DFT results

DFT (r2SCAN) run on Sr4Zn2In intermetallic [R-3m] finished: real part ε_1 of the complex permittivity for 633 nm light = -7.2, ε_2 at 633 nm = 9.5